First-principles data

Ga2IrO6 (Pnnm, No. 58), -1% strain applied along the [100] axis by r²SCAN => largest Ir–ligand distance in the first coordination shell 1.957 Å, avg. transverse strain εT 0.208 %
AlCa2Ir2 (Immm, No. 71) by r²SCAN => largest Ir–ligand distance in the first coordination shell 2.605 Å